| crystal | symmetry | functional | volume [Å³/atom] |
|---|---|---|---|
| Lu2IClBr4 | P1 | rVV10 | 34 |